With r2SCAN + T-matrix and Boltzmann transport, we obtain for Rh substituting for C (RhC) in 3C-SiC (F-43m) (+1 charge state, 1 × 10²⁰ defects per cm³, excluding phonon scattering by free carriers) (remark: this method missed its lab check on dopants that give free carriers; the defect's scattering is probably a little low) an average inverse relaxation time for phonon-defect scattering at 2 THz of 2.3 ns⁻¹, an average inverse relaxation time for phonon-defect scattering at 3 THz of 670 ns⁻¹, an average inverse relaxation time for phonon-defect scattering at 4 THz of 40 ns⁻¹, an average inverse relaxation time for phonon-defect scattering at 6 THz of 34 ns⁻¹, an average inverse relaxation time for phonon-defect scattering at 8 THz of 97 ns⁻¹ and an average inverse relaxation time for phonon-defect scattering at 12 THz of 110 ns⁻¹.
With ωB97M(2) with measured sublimation enthalpies and rev-vdW-DF2's formation energy of the solid, we obtain for the reaction Co(CO)3(NO)(g) + 2/3 Si3H8(g) → CoSi2(s) + 3 CO(g) + 1/6 H2(g) + NH3(g) + H2O(g) (remark: the same calculation in ωB97M-V missed its lab check) a 298 K reaction enthalpy of -1.67 eV.
With transition-state theory on r2SCAN+rVV10, we obtain for the reaction OH* + aniline → NHPh* + H2O on hydroxylated wz-ZnO(0001) slab with a bridging OH surface density of 5.6 nm⁻² (in-plane cell area 1.08 nm², pressure of the gas 10 Pa) (remark: this method missed its lab check on sticking probabilities; includes a rearrangement of the surface; no saddle was found; the polar slab has an unscreened field) a log10 of the net turnover frequency in s⁻¹ at 150 °C, neglecting competing reactions of 1.5, a log10 of the net turnover frequency in s⁻¹ at 250 °C, neglecting competing reactions of 4.1, a log10 of the net turnover frequency in s⁻¹ at 350 °C, neglecting competing reactions of 4.3 and a log10 of the net turnover frequency in s⁻¹ at 450 °C, neglecting competing reactions of 4.2.
Calculations on ZrO2:Er (Pca2₁, 18.8% cation-site substitution, 4.69% of O sites vacant for charge balance) (at zero stress, single quasirandom Zr26Er6O61 supercell without domain walls, tensor axes: 1 long axis, 3 along P (P = 0 in fluorite)) with r2SCAN+rVV10 (remark: not checked against measurements; the polar phase is strongly distorted; a more distorted form of the stress-free polar phase is lower) yield an e33 of 0.05 C/m2, an e31 of 1.44 C/m2, an e32 of -0.16 C/m2, an e15 of 0.28 C/m2 and an e24 of 0.87 C/m2.
With r²SCAN, we obtain for Ga on Al's site next to O on N's site in wurtzite AlN (P63mc) (charge +1, atom: O with 3 Al at 1.92 to 1.94 Å and 1 Ga at 2.09 Å, part of the defect) a net Bader charge on O in the ground state of -1.65 e.
Calculations on a Ga atom (bonded to 5 O; 2.74 Å from the defect) at interstitial H (charge -1; as a hydroxyl; nearest metals Zn at 2.3 Å, In at 2.6 Å, Ga at 2.7 Å, In at 2.8 Å and Ga at 2.8 Å) in In-Ga-Zn oxide (amorphous, 1:1:4 metal atomic ratio) with HSE06 on r2SCAN geometries (remark: such values missed their lab check; a learned potential made the glass; it may ionize in a larger cell; metals trap two of the electrons, and in HSE06 such forms are almost never as stable as charge +1) yield a ⁷¹Ga NMR quadrupolar coupling parameter C_Q of 22.2 MHz.
With HISS, we obtain for a regular O atom near the interface of HfO2/SiO2 on Si(001) (1.3 Å into the amorphous SiO2 from interface 1, the upper (001) face of Si against SiO2, total charge +1, reaction: H in a bond of the channel → H on the interface's O) (remark: one path at one site in one model; not checked against measurements) a barrier height for the reverse reaction of 1.60 eV.
With r2SCAN with HSE06 band edges, we obtain for Au substituting for Ge (AuGe) in ordered Ge0.25Si0.75 (P-4m2) (ordered alloy, elemental reference states for all atomic chemical potentials) (remark: not checked against measurements) a formation energy with the Fermi level at midgap of 1.59 eV and a thermodynamically stable charge state at EF = E_VBM + Eg/2 of 0.00 e.
With r2SCAN+rVV10, we obtain for a C atom (bonded to 3 H and C; one of 2 alike) of intact adsorbed 3-hexyne on Ru(0001), with a full layer of H in fcc hollows (coverage 0.99 per nm²) (remark: at best metastable, as a reacted form is lower; a bond of the surface opens) a C–H bond length of 1.09 Å, an internuclear distance of the carbon-carbon bond of 1.53 Å and a height above the topmost non-hydrogen atom of the adsorbate-free surface of 3.6 Å.
Calculations on the reaction CoH(PF3)4* + H* → Co(PF3)4* + H2* on Al/Co-terminated CoAl(110) with r2SCAN+rVV10//rev-vdW-DF2 (remark: this method puts whole depositions too far uphill; the slab's lower magnetic state isn't used) yield a ΔrE for separately adsorbed species of -0.57 eV.
With transition-state theory on ωB97M-V//r2SCAN+rVV10, we obtain for the reaction O-H* + AlMe3 → O-AlMe2* + CH4 (AlMe3 = trimethylaluminium) at a full inhibitor layer of bis(dimethylamino)dimethylsilane (bound by SiMe2(NMe2)2 + H* → SiC4H12N* + C2H7N; 2.1 per nm²) on OH-terminated amorphous SiO2 (4.1 OH nm⁻²) (in-plane cell area 1.45 nm², pressure of the gas 10 Pa) (remark: not checked against measurements; one patch of a glass that a learned potential made; the slab has a lower form; with estimated vibrations) an activation energy of the reaction from the adsorbed state, from the local Arrhenius slope at 250 °C of 1.30 eV, a log10[k(250 °C)/s⁻¹] for the adsorbed precursor state reacting of 0.5, a log kb (base 10, backward reaction, s⁻¹) at 250 °C of -6.2 and a lg of the reactive collision probability at the surface at 250 °C of -6.1.
Calculations on P substituting for Ga (PGa) in α-Ga2O3 (charge state +2, free-carrier scattering neglected, directionally averaged) with r2SCAN + T-matrix and Boltzmann transport (remark: this method missed its lab check on dopants that give free carriers; the defect's scattering is probably a little low) yield a n_defect for a 10% reduction in κL at 300 K of 1.2e+20 cm^-3.